formula, symmetry, functional, remark, alloy formation enthalpy from the Immm parent compounds Mo3B4 and Mo3Ga4 [meV per atom]
Mo3Ga2B2, "Immm, No. 71", DFT (LDA), doubtful: it includes the strain energy of another functional's geometry, 295.9